DFT results

Q: What does r²SCAN+U give for Sr2V2O5 (space group Pnma)?
A: The ΔE_f is -2.8 eV/atom.

Q: What does DFT-r2SCAN give for La3Si3Sb (space group Cmcm)?
A: The ΔE_f is -0.9 eV/atom.